initially bare monoclinic HfO2(-111), then modified (O replaced by 2 Cl: 0.8 per nm²), recoil ejection of Cl from the surface, Cl knocked outward at 0° to the surface normal, starting 0.20 Å below the highest atom, 2 Cl-Hf bonds to the substrate, 1.31 nm² supercell at 0 K; r2SCAN molecular dynamics (remark: not checked against measurements; the fragment may still share charge with the slab where its flight was stopped); residual outward Ek of escaped Cl (est., E_recoil = 6.731 eV): 0.35 eV
Cl-covered Si0.5Ge0.5(100)(2×1) (two Cl per dimer, one on each atom), recoil ejection of Cl from the surface, Cl atom 0.11 Å below the topmost atom, with 1 Cl-Si bond to the surface, recoil along the outward surface normal, 1.22 nm² cell, 0 K; r2SCAN molecular dynamics (remark: not checked against measurements); residual outward Ek of escaped Cl (est., E_recoil = 5.278 eV): 0.17 eV; residual outward Ek of escaped Cl (est., E_recoil = 6.015 eV): 1.11 eV